At the HSE level, interstitial O near the interface of amorphous ZrO2 on amorphous Al2O3 (4.4 Å into the amorphous ZrO2 from interface 2, bonded to 2 O + 1 Zr at charge +2, bonded to 3 Zr at charge -2) (remark: one site in one model; this method missed its lab check) shows an isotropic 17O hyperfine splitting constant of the atom bearing the most spin density, in the +1 charge state of -44.5 MHz.

At the HSE level, interstitial O near the interface of Al2O3 on GaN(0001) (3.8 Å into the amorphous Al2O3 from interface 1, the Ga face, (0001), of GaN against Al2O3, bonded to 2 Al + 1 Ga at charge 0, bonded to 2 Al + 1 Ga at charge -2) (remark: one site in one model; the defect moves or rebonds away from this site; this method missed its lab check) shows an isotropic 17O hyperfine splitting constant of the atom bearing the most spin density, in the -1 charge state of -84.4 MHz.